Computed values

* AlN(0001), with NH2 on three in four of the top Al atoms and NH3 on the rest, then modified (NH2 replaced by F: 1.0 per nm²), recoil ejection of AlF from the surface, kick along the outward normal to the group AlF as a whole, which has 3 Al-N bonds to the surface and whose Al lies 2.52 Å below the highest atom, 1.00 nm² cell at 0 K: DFT (r2SCAN) mean length of its Al–N bonds with the surface prior to the kick 1.88 Å, Al–F distance inside the group before the recoil kick 1.73 Å, pre-recoil total Bader charge of the fragment 1.54 e, pre-recoil Bader charge Q_B of the Al that receives the kick 2.42 e, mean Bader charge ⟨q_N⟩ of its bonding partners before the recoil -2.39 e